We ran r2SCAN+rVV10 on a slab model of the monoclinic Hf0.5Zr0.5O2 (001) surface (P21/c, free-standing, 6 cation layers) (Hf and Zr in alternate planes, 2×1 cell, bare, doped with 1 Ti for Hf per 53 Å² cell, dopants in the second cation layer at the face with the lower vacuum level before doping) (remark: not checked against measurements) and found that its average effective coordination number of Ti is 4.9, its mean titanium bond length ⟨d⟩ is 1.938 Å, its ⟨q_Bader⟩ of Ti is 2.33 e and its mean bond-vector change far from the dopant atoms is 0.01 Å. We ran harmonic transition-state theory on RPBE//rev-vdW-DF2 on the reaction CH3CH2CCHCCHCH* → CH3CHCCHCCHCH* + H* on Co/Si-terminated CoSi2(110) and found that its log10(kf/s⁻¹) at 200 °C is 7.4, its log10(kf/s⁻¹) at 300 °C is 8.3, its log10(kf/s⁻¹) at 400 °C is 9.0 and its base-10 logarithm of the per-site reverse rate constant in s⁻¹ at 300 °C and unit coverages is 9.4. When the aqueous etch step in which H2O cleaves the Ge-Ge bond of GeH(OH)2-GeH3 (cluster model of Ge) with assistance from H3PO4 (3 more waters included explicitly, 1 mol dm⁻³ etchant, proceeds directly with no adduct) is calculated with PBE0-D3(BJ)/SMD//B3LYP-D4 (remark: this method missed its lab check), the Gibbs energy change ΔG for forming the prereaction complex from the separated reactants at 25 °C is 6.7 kJ/mol, the free energy of the first transition state (Ge–O bond formation, Ge–Ge bond breaking and hydrogen transfer) with respect to the isolated reactants at 25 °C is 145.9 kJ/mol, the ΔG of the intermediate vs. separated reactants (bond broken, new group bound to the center, 25 °C) is 136.9 kJ/mol, the ΔG(separated reactants → TS2) at 25 °C with 2 H transfers in TS2 is 134.6 kJ/mol and the ΔG of the product complex vs. separated reactants (25 °C) is 19.8 kJ/mol. We ran DFT-HSE06 on La on Al's site in a stack of amorphous Al2O3 between Ru(0001) electrodes (amorphous Al2O3 region, 4.1 Å away from the last atomic plane of the electrode at interface 1, bonded to 5×O, 10.5×10¹³ cm⁻²) (remark: one site in one model; the defect moves or rebonds away from this site; run without spin; a hybrid's energy for a metal is a doubtful reference; not checked against measurements) and found that its formation energy at the electrode's Fermi level (against double hcp La and fcc Al) is -1.02 eV. We ran DFT-r2SCAN on hafnium(IV) carbide (HfC) [No. 225] (stretched along [111], otherwise unconstrained) and found that its bond distance r_Hf–C (bond with the largest elongation, ε_tensile = 12.5%) is 2.395 Å and its bond distance r_Hf–C (bond with the largest elongation, ε_tensile = 15%) is 2.412 Å. When the etch step Cl2(g) → Cl (on 1 Al) + Cl (on 1 O), with the surface's O-Al formed (Cl2 breaking its Cl-Cl bond) on bare α-Al2O3(0001) (1.37 nm² cell) is calculated with rev-vdW-DF2//r2SCAN+rVV10 (remark: not checked against measurements), the E_ads before reaction (negative = bound) is -0.64 eV and the reaction energy referenced to the separated reactants is -0.77 eV. When an ordered monolayer of the amine C4H11N (R-NH2 → RNH2*, R = butyl) on pristine (010) surface of β-Ga2O3 (coverage 4.37 molecules nm⁻², 3 per surface cell) is calculated with rev-vdW-DF2 (remark: not checked against measurements; the uncoated surface has a lower, rebuilt form; includes a rearrangement of the surface), the reaction energy per molecule relative to the uncoated surface and gas-phase molecules (negative = favorable) is -1.86 eV and the grafting energy per unit area from the vapour onto the ungrafted surface (negative = favourable) is -8.1 eV/nm². We ran DFT-r2SCAN on interstitially incorporated Y in amorphous Cu50Ta50 (starting positions at the largest voids, after relaxation, mean over sites) (remark: not checked against measurements; a learned potential made the glass; other atoms move most in some hops) and found that its solution energy at the easiest hop's saddle against bulk Y is 2.69 eV. We ran PBEsol ΔSCF on r2SCAN+rVV10 geometries on a surface Cu atom (bonded to H and 9 Cu; 0.1 Å above the adsorbate-free surface's top heavy atom; one of 3 alike) beside the adsorbed product of the step BH3 → BH2* + H* on clean Cu(111) (θ = 1.14 nm⁻²) (remark: its lab check passed, but had no case like this; the product may have lower forms) and found that its binding energy of the Cu 2p3/2 photoemission line (zero at the Fermi level, calibrated using one measured line) is 932.70 eV and its Cu 2p3/2 binding energy shift relative to the substrate peak is -0.11 eV. We ran RPBE on LaCu2Si2 [No. 139] (remark: not checked against measurements) and found that its product of bulk resistivity and electron mean free path for current along a, with constant mean free path is 17.0 ×10⁻¹⁶ Ω m², its product of bulk resistivity and electron mean free path for current along c, with constant mean free path is 14.9 ×10⁻¹⁶ Ω m² and its directionally averaged resistivity–mean free path product, constant-λ approximation is 16.2 ×10⁻¹⁶ Ω m². When the reaction Ni(CH2CHCH2)(Cp)* → Ni(CH2CHCH)(Cp)* + H* on Al/Ni-terminated NiAl(110) precovered with 3.0 (Cp) per nm² (A = 1.64 nm²) is calculated with RPBE//rev-vdW-DF2 (remark: the barrier may be too high, as the path starts above the reactants' lowest state; the clean surface was searched harder than the layer; the clean surface's cell may differ in width), the TS energy shift, covered minus clean surface, gas-referenced is 1.29 eV. We ran rev-vdW-DF2 on r2SCAN+rVV10 geometries on one Ar atom in a-Zr2Al2O7 (most favorable site in one cell, center to nearest glass atom 1.58 Å before insertion, shortest contact after insertion 2.54 Å for Ar–O) (remark: not checked against measurements; a learned potential made the glass; bonds of the glass change) and found that its incorporation energy E_inc (free-gas reference, negative means bound) is 2.49 eV.